Simulation summary

We ran DFT (r2SCAN) on Sc5Sb4S (space group I4/m) and found that its mean atomic volume is 23.9 Å³/atom.

When Ni4SiB (space group Pnma, orthorhombic) is calculated with DFT (r2SCAN), the width of the photon-energy interval showing hyperbolic behaviour is 0.00 eV, the chroma C* is 4, the perceptual lightness L* is 76, the a* is -1, the yellowness (b*) is 4 and the smallest principal value of ħω_p is 3.22 eV.

When Mg30ZnSnO32 (space group P4/mmm, tetragonal) (temperature: 300, mass of: Zn, mass: 24.3) is calculated with Boltzmann equation in r2SCAN+U, with Zn's mass set to 24.3, the average lattice thermal conductivity at room temperature (BTE, r2SCAN+U) with the atomic mass of one element changed is 10.34 W/m·K, the maximum directional κ_lat at room temperature from the phonon BTE with r²SCAN+U force constants and an artificial mass for one element is 10.88 W/m·K, the κ_lat along the lowest-conductivity axis (T = 300 K, BTE, r²SCAN+U, mass of one atomic species changed) is 10.07 W/m·K, the lattice thermal conductivity anisotropy ratio κ_max/κ_min at room temperature (BTE, r2SCAN+U, one element's mass changed) is 1.08, the average κ_L without isotope scattering at room temperature (r2SCAN+U BTE, one element's mass changed) is 10.59 W/m·K and the mean relative phonon linewidth at room temperature (BTE, r2SCAN+U, one element's mass changed) is 1.38 %.

We ran r2SCANh on CaZrN2 (space group R-3m, rhombohedral) and found that its theoretical lowest direct bandgap is 2.10 eV, its theoretical SOC-corrected band gap is 1.39 eV, its crystallographic density D_x is 5.00 g/cc and its decomposition energy ΔE_d (compound minus competing phases) is -171 meV per atom.

When Zn4TeS3 (space group R3m, rhombohedral) is calculated with hybrid DFT (HSE06), the theoretical lowest direct bandgap is 1.19 eV.

When CaIr2GaSi(201) surface (space group P4/nmm, tetragonal) is calculated with DFT (r2SCAN), the WF is 3.69 eV.

We ran hybrid DFT (HSE06) on Cd4Te3S (space group P3m1, trigonal) and found that its p-type Fermi surface complexity factor calculated with the HSE06 hybrid functional is 1.8, its hole mass m_h along the lowest-mass direction with the HSE06 hybrid functional is 0.24 m_0, its m_h* in the heaviest direction (HSE06) is 11.09 m_0, its min[E_VB1(k) − E_VB2(k)] for the top two valence bands near the VBM (HSE06) is 0.23 eV, its assured HSE06 complexity factor for holes is 1.8 and its assured hole DOS mass m_dh calculated with the HSE06 hybrid functional is 0.53 m_0.

When Na2CuAs (space group Cmcm, orthorhombic) is calculated with DFT (r2SCAN), the bulk modulus B is 34 GPa.

When AuInSe2 (space group I-42m) is calculated with HSE06 with independent particles, the electronic contribution to the relative permittivity from HSE06 bands at the independent-particle level is 6.80 and the α_HSE06(248 nm) is 97.22 per μm.

We ran Meep, on r2SCAN on Cu3SiS4 (space group I-42m, tetragonal) and found that its extinction ratio of the wire grid at 365 nm is 4.9 dB and its transmission of the wire grid at 365 nm is 88 %.

We ran LDA against the same mixture relaxed again on HfTiO4 (space group P21212, orthorhombic) (compare: mixture) and found that its E(compound) − E(competing-phase mixture) in DFT-LDA is 56 meV per atom.

We ran hybrid DFT (HSE06) on CdO (space group P63/mmc, hexagonal) and found that its magnetization M is 0.00 μ_B/atom.

When the (021) surface of HfIrZn (space group Cmcm) is calculated with DFT (r2SCAN), the surface energy per unit area is 1.91 J m⁻².

We ran r2SCAN+rVV10 on HgBeS2 (space group I-42d) and found that its theoretical band gap E_g is 1.89 eV.

When the (010) surface of Sc3Co2Si3 (space group Cmcm) is calculated with DFT (r2SCAN), the surface energy per unit area is 1.36 J m⁻².

We ran Boltzmann equation in r2SCAN on Ca3Ta2O8 (space group I41/a, tetragonal) and found that its coherence fraction κ_C/(κ_P + κ_C) at room temperature from r2SCAN BTE calculations is 35.66 % and its mean relative phonon linewidth at room temperature (BTE, r2SCAN) is 3.54 %.